| Crystal | Symmetry | System | Method | Remark | Surface energy [J/m2] |
|---|---|---|---|---|---|
| Na4Ba3Ge2N6 (11-1) surface | C2/m | - | r2SCAN | - | 0.67 |
| Cr3C2N (21-30) surface | P-62m | non-spin-polarized | r2SCAN | - | 3.77 |
| TlGa2I3 | P21/m | (10-2) surface | r2SCAN+rVV10 | - | 0.26 |
| ThSn2N (001) surface | P4/nmm | - | r2SCAN+rVV10 | - | 0.37 |
| Mg4P6N12Te | I-43m | (211) surface | r2SCAN | may be polar | 2.05 |
| LiBaAgSiTe4 (001) surface | I-4 | - | r2SCAN | - | 0.33 |
| Ti3Ru3AsP2 (100) surface | Pnma | - | r2SCAN+rVV10 | - | 2.29 |
| Na2PrAsSeS3 | P21 | (101) surface | r2SCAN+rVV10 | - | 0.38 |